Calculated properties

crystal	symmetry	case	theory	substitution energy [eV]
F6 Mg1 Ti1	R-3	Ga_{Ti}, 1 out of 4	PET-OMat-S (machine-learned potential)	6.8